Computed values

Calculations on CrSeS in P6$_{3}$mc with DFT-HSE06 yield a calculated energy band gap of 0.60 eV.